rev-vdW-DF2 run on HCO adsorbed on Mo(321) already carrying 1.2 C6H6 adsorbates per square nanometre, surface cell area 1.67 nm² finished: shortest bond from adsorbate C to surface Mo = 2.12 Å, shortest bond from adsorbate O to surface Mo = 2.09 Å, C-H bond length within the adsorbate = 1.10 Å, C-O bond length within the adsorbate = 1.44 Å